First-principles data

trigonal NpH3 [P-3m1, #164], Sr at the Np position (SrNp), 1 in 12 by DFT (r2SCAN) (remark: doubtful: it includes the strain energy of another functional's geometry) → substitution energy E_sub 0.27 eV
tetragonal Ga2Se3 [I41md, #109], Sb at the Se position (SbSe) (3-fold site), 1 in 24 by DFT (PBEsol) → substitution energy E_sub 1.83 eV
monoclinic HCrO2 [Cc, #9], neutral O vacancy (VO) (site 1 of 2), 32-atom cell by DFT (r2SCAN) → M_tot per cell 0.000 μB, highest spin magnetic moment among all atomic sites 2.523 μB
trigonal TaWN2(11-20) slab [P3m1, #156], 4.5 Å film by HSE03 (remark: doubtful: the cells may differ in a second way, such as a distortion that only some of them made, so their differences needn't come from the stated change) → calculated band gap 0.00 eV